Computed values

Crystal; Space group; System; Method; Remark; A_iso(¹⁷⁷Hf) [MHz]; Dipolar ¹⁷⁷Hf hyperfine coupling constant T (A∥ = a_iso + 2T) [MHz]
monoclinic HfO2; P21/c; C on O's site next to Mg on Hf's site, charge -1, spin 1/2, on the O site with 3 Hf at a mean 2.08 Å, about C1 symmetry, nucleus: Hf with 6 O at 1.98 to 2.32 Å and 1 C at 2.47 Å, 2.47 Å from the atom with the most spin; PBEsol on HSE06 geometries; "this charge is never the stable one; the isotropic part lacks core polarization"; 58.3; 4.92